DFT results

Cl4Li2Ti (Imma, #74) was studied in r2SCAN+U+rVV10, where its cell volume per atom equals 20.3 A^3/atom.